compound; symmetry; experiment; functional; r2SCAN band gap before spin-orbit correction [eV]
ZnAl₂B₂₈; P1, no. 1; -; r²SCAN; 0.83
C₅H₈O₅; C2, no. 5; -; r²SCAN; 5.01
NaGaSeS; I212121; -; r²SCAN; 2.84
Rb₂PoI₆; I4/m, no. 87; -; r²SCAN; 2.08
Rb₃KAu₆S₅; P31m, no. 157; -; r²SCAN; 2.36
K2TeSe3; P21/c; -; r²SCAN; 2.03
InGaO₃; R3̄, no. 148; InGaO3 (β-Ga2O3 type, C2/m): band gap 3.3 eV (approximate); r²SCAN; 2.43
Ba₉La₂S₁₂; C2/m, no. 12; -; r²SCAN; 2.61
C₆H₇Br₂N; P2₁/c, no. 14; -; r²SCAN; 2.84
α-Mg2P2O7; P21/c; -; r²SCAN; 6.12
Cs3GaAs2; P21/c; -; r²SCAN; 1.23
yttrium gallium garnet (Y₃Ga₅O₁₂); -; band gap 6.6 eV (garnet, 298 K); r²SCAN; 4.27